Calculated properties

Crystal & Space group & Theory & Remark & Mixing enthalpy with respect to Pm In2PAs and Pm Al2PAs [meV atom⁻¹] \\
\hline
monoclinic InAlPAs & Pm & LAK & doubtful: it includes the strain energy of another functional's geometry & 21.44 \\